Computed values

Q: What does r²SCAN give for Na2[B(OH)4]Cl [P4/nmm] (at 300 K)?
A: The phonon frequency below which 90% of the heat is carried for a grain size of 100 nm is 223 cm^-1.

Task: estimate the r²SCAN result for NbCrGe [P-62m].
Answer: Curie–Weiss temperature 436 K

Q: What does r²SCAN give for GaAlO3 [R32]?
A: The ordinary refractive index is 1.886 and the refractive index n_c (E ∥ c) is 1.862.

Q: What does r2SCAN with HSE06 band edges give for Al on Ge's site in pseudowollastonite-type BaGeO3 [C2/c] (site 4e at 0 0.83 0.25, in the growth that favours it most)?
A: The formation energy with the Fermi level at midgap is 0.82 eV.

Task: estimate the r2SCAN+rVV10 result for C10H8Br2HgN2S2 [C2/c].
Answer: magnitude of C_Q(Hg) 267 MHz and highest Hg NQR frequency 134 MHz

Q: What does r²SCAN give for Mg6AuBi2 [P-62m]?
A: The magnitude of C_Q(Bi) is 32.5 MHz and the highest Bi NQR frequency is 5.42 MHz.

Task: estimate the HSE06 result for LaCeCu2O2S2 [P4mm].
Answer: calculated band gap 2.70 eV

Q: What does r2SCAN+rVV10 give for Hg2SiO4 [Fddd]?
A: The V_zz at the Hg nucleus is -51.0 ×10²¹ V/m², the quadrupole asymmetry parameter for mercury is 0.22, the magnitude of C_Q(Hg) is 478 MHz, the highest Hg NQR frequency is 241 MHz and the quadrupole asymmetry parameter for silicon is 0.25.

Task: estimate the HSE06 + SOC result for AgCuHgSiS4 [I-4].
Answer: undoped thermopower at 900 K with ∇T along a -579 μV K⁻¹ and undoped thermopower at 900 K with ∇T along c -518 μV K⁻¹

Q: What does r2SCAN + SOC give for Y2GeNbN5 [Cmc21] (remark: The undoped crystal's own electrons and holes change the coefficient by 10 μV/K or more up to 10¹⁸ per cm³ at 600 K and up to 10¹⁹ at 900 K, and the second set's often at heavier doping and lower temperature too. Those values, of which some even have their sign reversed, hang on the gap, and on giving electrons and holes the same relaxation time. r2SCAN usually makes a gap too narrow. HSE06 gives these bands a gap of 1.09 eV)?
A: The undoped thermopower at 900 K with ∇T along c is -26 μV K⁻¹.

Task: estimate the r²SCAN result for La3Pt7B2 [R-3m].
Answer: V_zz at the B nucleus -0.01 ×10²¹ V/m²

Q: What does HSE06 + SOC give for K3BAs2 [C2/c]?
A: The Seebeck coefficient S of the undoped material in its most conductive direction at 900 K is -746 μV K⁻¹ and the thermopower S at 900 K (undoped, direction of second-highest electrical conductivity) is -588 μV K⁻¹.

Task: estimate the r2SCAN + SOC result for CoZn3 [P63/mmc].
Answer: anisotropy constant K -0.25 MJ/m³ and E_MCA -0.079 meV per magnetic atom

Q: What does r2SCAN with HSE06 band edges give for V on Al's site in Al4SnO7 [Pmn21] (site 4b at 0.24 0.67 0.01)?
A: The (−1/−2) double acceptor level above the valence band is 4.48 eV and the (−1/−2) double acceptor level below the conduction band is 0.19 eV.

Task: estimate the r²SCAN result for FeNiRh4In2 [P4/mmm].
Answer: band center ε_3d − E_F of occupied Fe states -4.08 eV, band center ε_3d − E_F of occupied Ni states -2.48 eV and band center ε_4d − E_F of occupied Rh states -2.62 eV

Task: estimate the HSE06 + SOC result for mobile electrons in Cs3CdH5 [I4/mcm].
Answer: Seebeck coefficient at 600 K and a carrier concentration of 1e+18 cm⁻³ -656 μV K⁻¹, Seebeck coefficient at 600 K and a carrier concentration of 1e+19 cm⁻³ -458 μV K⁻¹, Seebeck coefficient at 600 K and a carrier concentration of 1e+20 cm⁻³ -263 μV K⁻¹ and Seebeck coefficient at 600 K and a carrier concentration of 1e+21 cm⁻³ -97 μV K⁻¹